Relaxed structures from a DFT study of atomic F adsorbed on Al/Rh-terminated RhAl(110) precovered with 3.0 Cl per nm²

They can include metastable forms and reference structures, such as a clean host or a free molecule. Learned potentials proposed many of the starting structures, and made any amorphous part.

A slab (Al32Cl3FRh32), relaxed in rev-vdW-DF2 with the first 32 atoms held:
68
Lattice="10.3569 0 0 -3.4523 9.7646 0 0 0 22.5" pbc="T T F"
Rh 0.863 1.221 6
Al 3.452 1.221 6
Rh 6.042 1.221 6
Al 8.631 1.221 6
Al 0 3.662 6
Rh 2.589 3.662 6
Al 5.178 3.662 6
Rh 7.768 3.662 6
Rh -0.863 6.103 6
Al 1.726 6.103 6
Rh 4.315 6.103 6
Al 6.905 6.103 6
Al -1.726 8.544 6
Rh 0.863 8.544 6
Al 3.452 8.544 6
Rh 6.042 8.544 6
Al 0 0 8.114
Rh 2.589 0 8.114
Al 5.178 0 8.114
Rh 7.768 0 8.114
Rh -0.863 2.441 8.114
Al 1.726 2.441 8.114
Rh 4.315 2.441 8.114
Al 6.905 2.441 8.114
Al -1.726 4.882 8.114
Rh 0.863 4.882 8.114
Al 3.452 4.882 8.114
Rh 6.042 4.882 8.114
Rh -2.589 7.324 8.114
Al 0 7.324 8.114
Rh 2.589 7.324 8.114
Al 5.179 7.324 8.114
Rh 0.867 1.218 10.18
Al 3.457 1.217 10.217
Rh 6.048 1.217 10.219
Al 8.63 1.22 10.217
Rh 2.593 3.659 10.18
Al 5.168 3.662 10.241
Rh 7.775 3.664 10.235
Rh -0.862 6.095 10.234
Al 1.727 6.103 10.217
Rh 4.308 6.112 10.175
Al 6.91 6.099 10.213
Rh 0.869 8.539 10.219
Rh 6.03 8.548 10.175
Al -1.729 8.554 10.241
Al 0.004 3.659 10.27
Al 3.466 8.535 10.263
Rh 6.014 4.922 12.214
Rh 7.721 7.335 12.213
Rh 7.864 0.004 12.271
Rh 2.587 0.077 12.264
Rh 9.521 2.342 12.253
Rh 4.242 2.419 12.264
Rh 0.966 4.89 12.253
Rh 2.617 7.231 12.271
Al 1.664 2.485 12.385
Al 6.812 2.502 12.369
Al 3.52 4.823 12.385
Al -0.088 7.391 12.369
Al 5.139 7.351 12.389
Al -3.374 9.721 12.385
Al 1.845 9.68 12.351
Al -1.641 4.822 12.496
F 8.274 5.131 14.123
Cl 4.191 0.699 14.247
Cl 7.882 1.705 14.267
Cl 1.019 6.647 14.267

A slab (Al32Cl3FRh32), relaxed in rev-vdW-DF2 with the first 32 atoms held:
68
Lattice="10.3569 0 0 -3.4523 9.7646 0 0 0 22.5" pbc="T T F"
Rh 0.863 1.221 6
Al 3.452 1.221 6
Rh 6.042 1.221 6
Al 8.631 1.221 6
Al 0 3.662 6
Rh 2.589 3.662 6
Al 5.178 3.662 6
Rh 7.768 3.662 6
Rh -0.863 6.103 6
Al 1.726 6.103 6
Rh 4.315 6.103 6
Al 6.905 6.103 6
Al -1.726 8.544 6
Rh 0.863 8.544 6
Al 3.452 8.544 6
Rh 6.042 8.544 6
Al 0 0 8.114
Rh 2.589 0 8.114
Al 5.178 0 8.114
Rh 7.768 0 8.114
Rh -0.863 2.441 8.114
Al 1.726 2.441 8.114
Rh 4.315 2.441 8.114
Al 6.905 2.441 8.114
Al -1.726 4.882 8.114
Rh 0.863 4.882 8.114
Al 3.452 4.882 8.114
Rh 6.042 4.882 8.114
Rh -2.589 7.324 8.114
Al 0 7.324 8.114
Rh 2.589 7.324 8.114
Al 5.179 7.324 8.114
Rh 0.854 1.211 10.199
Al 3.449 1.218 10.215
Rh 6.037 1.212 10.195
Al 8.631 1.222 10.212
Rh 2.587 3.662 10.179
Al 5.166 3.658 10.24
Rh 7.776 3.672 10.2
Rh -0.863 6.098 10.242
Al 1.723 6.107 10.221
Rh 4.308 6.114 10.175
Al 6.91 6.103 10.213
Rh 0.868 8.544 10.222
Al -1.732 8.551 10.248
Rh 6.041 8.555 10.194
Al -0.005 3.666 10.271
Al 3.459 8.542 10.265
Rh 6.006 4.909 12.209
Rh 7.685 7.334 12.226
Rh 2.573 0.094 12.258
Rh 7.755 0.089 12.255
Rh 4.232 2.43 12.263
Rh 9.4 2.426 12.255
Al 1.638 2.489 12.347
Al 6.818 2.49 12.329
Rh 0.958 4.891 12.26
Rh 2.62 7.24 12.271
Al -0.096 7.405 12.346
Al 3.509 4.832 12.389
Al 5.128 7.368 12.361
Al 1.826 9.708 12.406
Al -1.661 4.82 12.546
Al -3.372 9.715 12.476
F 8.273 5.443 14.096
Cl 4.089 0.678 14.277
Cl 9.275 0.779 14.322
Cl 0.998 6.675 14.253

A slab (Al32Cl3FRh32), relaxed in rev-vdW-DF2 with the first 32 atoms held:
68
Lattice="10.3569 0 0 -3.4523 9.7646 0 0 0 22.5" pbc="T T F"
Rh 0.863 1.221 6
Al 3.452 1.221 6
Rh 6.042 1.221 6
Al 8.631 1.221 6
Al 0 3.662 6
Rh 2.589 3.662 6
Al 5.178 3.662 6
Rh 7.768 3.662 6
Rh -0.863 6.103 6
Al 1.726 6.103 6
Rh 4.315 6.103 6
Al 6.905 6.103 6
Al -1.726 8.544 6
Rh 0.863 8.544 6
Al 3.452 8.544 6
Rh 6.042 8.544 6
Al 0 0 8.114
Rh 2.589 0 8.114
Al 5.178 0 8.114
Rh 7.768 0 8.114
Rh -0.863 2.441 8.114
Al 1.726 2.441 8.114
Rh 4.315 2.441 8.114
Al 6.905 2.441 8.114
Al -1.726 4.882 8.114
Rh 0.863 4.882 8.114
Al 3.452 4.882 8.114
Rh 6.042 4.882 8.114
Rh -2.589 7.324 8.114
Al 0 7.324 8.114
Rh 2.589 7.324 8.114
Al 5.179 7.324 8.114
Rh 0.862 1.22 10.221
Al 3.449 1.219 10.216
Rh 6.045 1.217 10.181
Al 8.634 1.221 10.216
Rh 2.585 3.652 10.192
Al 5.176 3.652 10.241
Rh 7.781 3.671 10.207
Rh -0.861 6.098 10.242
Al 1.725 6.104 10.216
Rh 4.312 6.111 10.172
Al 6.915 6.099 10.213
Al -1.723 8.547 10.247
Rh 0.861 8.533 10.201
Rh 6.039 8.555 10.192
Al -0.006 3.668 10.27
Al 3.455 8.541 10.265
Rh 0.974 4.898 12.25
Rh 6.007 4.91 12.213
Rh 7.702 7.33 12.217
Rh 2.682 0.019 12.258
Rh 7.751 0.068 12.262
Rh 4.341 2.355 12.264
Rh 9.409 2.412 12.256
Rh 2.635 7.235 12.27
Al 1.638 2.511 12.399
Al 6.841 2.484 12.364
Al 3.52 4.812 12.351
Al -0.072 7.397 12.413
Al 5.142 7.358 12.365
Al -3.362 9.699 12.407
Al 1.801 9.698 12.357
Al -1.642 4.813 12.54
F 8.255 5.37 14.104
Cl 9.388 0.788 14.298
Cl 2.735 1.648 14.274
Cl 1.035 6.562 14.281

A slab (Al32Cl3FRh32), relaxed in rev-vdW-DF2 with the first 32 atoms held:
68
Lattice="10.3569 0 0 -3.4523 9.7646 0 0 0 22.5" pbc="T T F"
Rh 0.863 1.221 6
Al 3.452 1.221 6
Rh 6.042 1.221 6
Al 8.631 1.221 6
Al 0 3.662 6
Rh 2.589 3.662 6
Al 5.178 3.662 6
Rh 7.768 3.662 6
Rh -0.863 6.103 6
Al 1.726 6.103 6
Rh 4.315 6.103 6
Al 6.905 6.103 6
Al -1.726 8.544 6
Rh 0.863 8.544 6
Al 3.452 8.544 6
Rh 6.042 8.544 6
Al 0 0 8.114
Rh 2.589 0 8.114
Al 5.178 0 8.114
Rh 7.768 0 8.114
Rh -0.863 2.441 8.114
Al 1.726 2.441 8.114
Rh 4.315 2.441 8.114
Al 6.905 2.441 8.114
Al -1.726 4.882 8.114
Rh 0.863 4.882 8.114
Al 3.452 4.882 8.114
Rh 6.042 4.882 8.114
Rh -2.589 7.324 8.114
Al 0 7.324 8.114
Rh 2.589 7.324 8.114
Al 5.179 7.324 8.114
Rh 0.879 1.223 10.197
Al 3.456 1.22 10.216
Rh 6.052 1.228 10.192
Al 8.635 1.218 10.213
Rh 7.764 3.65 10.192
Al -0.004 3.653 10.243
Rh 2.597 3.662 10.242
Rh -0.866 6.108 10.171
Al 1.736 6.096 10.218
Rh 4.318 6.095 10.241
Al 6.907 6.1 10.216
Rh 0.857 8.545 10.171
Rh 6.045 8.528 10.197
Al 3.459 8.551 10.242
Al 5.179 3.661 10.272
Al -1.714 8.535 10.264
Rh 0.834 4.914 12.216
Rh 2.55 7.341 12.216
Rh 7.876 0.006 12.257
Rh 4.349 2.324 12.251
Rh 9.524 2.337 12.257
Al -1.651 4.804 12.342
Rh 6.163 4.89 12.251
Rh -2.547 7.234 12.268
Al -3.351 9.692 12.326
Al 1.825 9.72 12.343
Rh -0.765 9.755 12.268
Al 1.647 2.478 12.428
Al -0.025 7.342 12.389
Al 5.116 7.386 12.428
Al 6.831 2.493 12.46
Al 3.549 4.813 12.484
F 3.099 5.129 14.107
Cl 2.816 1.733 14.29
Cl 8.018 1.654 14.293
Cl 6.209 6.531 14.289
